crystal; symmetry; system; functional; remark; energy of substitution [eV]
Ba2LaAg5S6; C2/m; O substituting for S (next to 5 Ag), 1 in 12; HSE06; doubtful: it includes the strain energy of another functional's geometry; 0.35
Pb3O4; Pbam, No. 55; Br(O) defect (3-fold site), 1/16 substitution; r2SCAN; -; 2.06
Ag4Al3; I4mm; Pb substituting for Al (site 1 of 3), 1 in 15; PBEsol; doubtful; 0.93
Hf3Ge2; P4/mbm, No. 127; Pt(Ge) defect, 1/12 substitution; optB88-vdW; doubtful: it includes the strain energy of another functional's geometry; -0.35
C11b PdTi2; -; Fe(Pd) defect, 1/9 substitution; PBEsol; doubtful; 0.88
Al2MgSe4; P-42m, No. 111; In(Al) defect, 1/8 substitution; optB88-vdW; doubtful: it includes the strain energy of another functional's geometry; 1.10
beta-TiAl2O5; -; Pd(Ti) defect, 1/6 substitution; r2SCAN+D3(BJ); -; 9.76
Ga3In4P6As; Imm2, No. 44; Sn(P) defect (site 6 of 6), 1/12 substitution; r2SCAN; -; 1.83
Sn2Ca6NS; Fm-3m, No. 225; Al(Sn) defect, 1/8 substitution; r2SCAN; doubtful; 2.00
CdMgSSe; Pm, No. 6; Br(S) defect (next to 3 Cd and 1 Mg), 1/8 substitution; r2SCAN+D4; -; 1.39
Al4Ga4As7Sb; Cm, No. 8; In(Al) defect (site 4 of 4), 1/8 substitution; r2SCAN; -; 0.58
In5N2PAs2; Cm, No. 8; Sn(As) defect, 1/6 substitution; HSE06; -; 1.82